Computed values

At the HSE06 level, GeO$_6$SiSr$_2$ (P2$_1$) (on the lattice of Ba2SiGeO6) shows a calculated band gap E$_g$ of 5.4 eV.
At the BLYP level, RuCo2NiSi8 (P4/mmm) (+3% biaxial strain in the (001) plane, other dimensions held) shows a calculated band gap E$_g$ of 0.0 eV.
At the rMS-RPBEl level, In$_2$N$_5$Sc$_2$Y (Cm) (+4.5% biaxial strain in the (001) plane, other dimensions held) shows a calculated band gap E$_g$ of 1.4 eV.
At the LDA+SOC level, GeW (P2$_1$3) (-3% uniaxial strain along [111]) shows a calculated band gap E$_g$ of 0.0 eV.